We ran DFT (LDA) on Sr2LaRuO6 [R-3] and found that its magnetic moment per atom is 0.30 μ_B/atom.
When AlB7N8 [Cmm2] is calculated with PBE+D3(BJ), the lattice parameter a is 5.187 angstrom, the unit-cell edge length b is 12.94 angstrom, the lattice parameter c is 4.479 angstrom, the volumetric mass density is 2.372 g cm⁻³ and the mean nearest-neighbor separation is 1.471 angstrom.
When Al4TeSe2S [P3m1] is calculated with SevenNet-l3i5+D3(BJ) (machine-learned potential), the elastic stiffness constant C44 is 6.25 GPa and the Poisson's ratio (Voigt–Reuss–Hill average) is 0.315.
We ran DFT-r2SCAN on cubic cadmium telluride and found that its calculated energy gap is 1.06 eV. As measured, it has a band gap of 1.43 eV (zincblende, 298 K).
When InGaPSb [Pmm2] (ε_biax = +1.6% in the (010) plane, all other strains zero) is calculated with PET-MAD-S 1.6 (machine-learned potential), the total energy per atom referenced to zero strain is 5.473 meV/atom and the half-trace of the in-plane stress tensor (compression negative) is 1.948 GPa.
We ran DFT (LDA) on TiPd5 [F-43m] and found that its density of states within about 0.2 eV of the Fermi energy is 0.797 states/eV per atom.
We ran PBE+D3(BJ) on SnGe2SiO8 [Imm2] and found that its average electron effective mass is 0.25 m_e.
When TiPO4 [Cmcm] (-0.5% biaxial strain in the (010) plane) is calculated with DFT-PBEsol, the longest O–neighbour distance in the first coordination sphere is 1.580 angstrom and the lattice strain Δd/d0 of the (010) planes is 0.447 %.
When SnSi7 [P-43m] is calculated with GFN1-xTB (tight binding), the average volume per atom is 23.0 Å³/atom.
When Hf3Nb2WN6 [Cmmm] is calculated with PET-MAD-S 1.6 (machine-learned potential), the average volume per atom is 11.1 Å³/atom.
When LiLu4AlSe8 [F-43m] (under biaxial strain of -1.2% in the (110) plane) is calculated with HSE06@PBE, the calculated Eg^dir is 1.390 eV.
When ordered Sc0.5In0.5N [P-3m1] is calculated with DFT-HSE06, the calculated Eg^dir is 2.286 eV.